KCNTe in Pbcm by PBEsol => mean electronic relative permittivity 3.817, long-wavelength refractive index (mean over directions) 1.954
ZnSiO3 in Ibam, orthorhombic, uniaxially strained by +2% along [001] by PBEsol => mean electronic relative permittivity 2.750, long-wavelength refractive index (mean over directions) 1.658, lowest optical phonon at the zone centre (negative if imaginary) 11.44 cm⁻¹ [expt.: unstrained ZnSiO3 (amorphous): refractive index 1.65 (at 589 nm)]